Q: What does PET-OMAD-S (machine-learned potential) give for a nanosheet of HfZrNbSe6 (biaxially strained in plane by +0.75%)?
A: The strain energy is 0.947 meV per atom and the average in-plane stress (tensile positive) is 0.535 N/m.

Q: What does SevenNet-0 (machine-learned potential) give for Mo3CrN4 (No. 187) (biaxial ε_∥ = +0.8%, (0001) plane)?
A: The strain energy is 2.114 meV per atom and the average in-plane normal stress (+ tensile, − compressive) is 4.061 GPa.

Task: estimate the PBE result for BeZnSeTe (No. 156) (biaxial ε_∥ = -0.75%, (0001) plane).
Answer: strain energy 1.110 meV per atom and average in-plane normal stress (+ tensile, − compressive) -0.973 GPa

Task: estimate the PBEsol result for BiVO4 (P4/nbm) (-2% biaxial strain in the (001) plane).
Answer: strain energy 5.149 meV per atom and average in-plane normal stress (+ tensile, − compressive) -3.378 GPa

Q: What does PBEsol give for tetragonal rutile vanadium dioxide (biaxially strained by +2% in the (001) plane, cell otherwise fixed) (remark: doubtful)?
A: The strain energy is 12.08 meV per atom.

Task: estimate the rev-vdW-DF2 result for In2Ga3AlSb6 (No. 156) (biaxial ε_∥ = +1%, (0001) plane).
Answer: strain energy 1.810 meV per atom and average in-plane normal stress (+ tensile, − compressive) 0.948 GPa

Task: estimate the PBEsol result for vacancy-ordered double perovskite cesium tin(IV) chloride (under uniaxial strain of +2.4% in the [001] direction, other dimensions fixed).
Answer: strain energy 0.620 meV per atom and uniaxial stress σ (positive in tension) 0.386 GPa

Task: estimate the EAM (force field) result for NiCuAl2 (No. 10) (biaxial ε_∥ = +0.5%, (001) plane) (remark: doubtful: it relaxed to a cell whose proportions differ from the given one's by over 8%).
Answer: strain energy 0.363 meV per atom and average in-plane normal stress (+ tensile, − compressive) 0.816 GPa

Q: What does SevenNet-0 (machine-learned potential) give for Pt3PdSi4 (No. 6) (-2% strain applied along the [100] axis)?
A: The strain energy is 1.741 meV per atom and the uniaxial stress σ (positive in tension) is -1.887 GPa.

Q: What does EAM (force field) give for TaW2 (No. 69) (under uniaxial strain of +2.4% in the [001] direction, other dimensions fixed)?
A: The strain energy is 12.22 meV per atom and the uniaxial stress σ (positive in tension) is 9.699 GPa.

Q: What does SevenNet-0 (machine-learned potential) give for Li2NbBiO6 (R3) (-2.4% uniaxial strain along [1-100], other dimensions held)?
A: The strain energy is 3.151 meV per atom and the uniaxial stress σ (positive in tension) is -3.387 GPa.

Task: estimate the PET-MAD-S 1.6 (machine-learned potential) result for Ni3Sn2 (No. 62) (biaxial ε_∥ = +2%, (001) plane).
Answer: strain energy 8.428 meV per atom and average in-plane normal stress (+ tensile, − compressive) 4.348 GPa

Q: What does PBE give for KYAg8 (C2/m) (-4.5% biaxial strain in the (001) plane) (remark: doubtful)?
A: The strain energy is 8.938 meV per atom.

Task: estimate the GFN1-xTB (tight binding) result for PbSe (lead(II) selenide) (No. 63) (+1.2% strain applied along the [100] axis) (remark: doubtful: it relaxed to a cell whose proportions differ from the given one's by over 8%).
Answer: strain energy 0.706 meV per atom and uniaxial stress σ (positive in tension) 0.753 GPa

Q: What does PBEsol give for Sn3Ge4Si3 (R3m) (+1.8% shear strain between [1-100] and [0001])?
A: The strain energy is 0.885 meV per atom and the shearing stress is 0.623 GPa.

Q: What does PBE+D3 give for ordered GaP0.75As0.25 (No. 115) (biaxial ε_∥ = -2.4%, (001) plane)?
A: The strain energy is 10.26 meV per atom and the average in-plane normal stress (+ tensile, − compressive) is -3.299 GPa.

Task: estimate the rev-vdW-DF2 result for h-boron nitride (No. 194) (biaxial ε_∥ = +1.2%, (0001) plane).
Answer: strain energy 8.198 meV per atom and average in-plane normal stress (+ tensile, − compressive) 12.23 GPa

Q: What does PBE give for Hf3NbO8 (No. 38) (biaxially strained by +2.25% in the (001) plane, cell otherwise fixed)?
A: The strain energy is 19.66 meV per atom and the average in-plane normal stress (+ tensile, − compressive) is 11.91 GPa.

Q: What does PBE+D3(BJ) give for demicheleite-(Br) (bismuth sulfide bromide) (biaxially strained by +3% in the (100) plane, cell otherwise fixed)?
A: The strain energy is 8.794 meV per atom and the average in-plane normal stress (+ tensile, − compressive) is 1.643 GPa.

Task: estimate the PET-OMat-S (machine-learned potential) result for alpha-quartz silicon dioxide (biaxially strained by +3.6% in the (0001) plane, cell otherwise fixed).
Answer: strain energy 9.731 meV per atom and average in-plane normal stress (+ tensile, − compressive) 3.349 GPa

Task: estimate the PBE result for Pb7S4Se3 (No. 166) (-2% strain applied along the [11-20] axis).
Answer: strain energy 2.200 meV per atom and uniaxial stress σ (positive in tension) -1.245 GPa

Task: estimate the MACE-MPA-0 (machine-learned potential) result for hexagonal FeTe (P63/mmc) (+0.5% uniaxial strain along [0001]).
Answer: strain energy 0.150 meV per atom and uniaxial stress σ (positive in tension) 0.513 GPa

Q: What does PBEsol give for YSc2N3 (P4/mmm) (+1.5% biaxial strain in the (100) plane, other dimensions held)?
A: The strain energy is 7.384 meV per atom and the average in-plane normal stress (+ tensile, − compressive) is 6.790 GPa.

Q: What does PET-OMat-S (machine-learned potential) give for ordered Ga0.75Al0.25As (No. 160) (+1.5% strain applied along the [1-100] axis)?
A: The strain energy is 1.724 meV per atom and the uniaxial stress σ (positive in tension) is 1.517 GPa.